Simulation summary

| compound | symmetry | case | functional | largest effective NLO coefficient among phase-matching directions at 1064 nm [pm/V] | phase-matched figure of merit d_eff²/n³ at 1064 nm [pm²/V²] | d_powder(1064 nm) [pm/V] | largest second-harmonic d coefficient for all-parallel polarisations at a fundamental wavelength of 1064 nm [pm/V] |
|---|---|---|---|---|---|---|---|
| NaMoIO6 | No. 18 | wavelength: 1064 | at 1064 nm, r2SCAN carried to HSE06's gap by Miller's rule | 4.04 | 2.16 | 3.43 | 4.69 |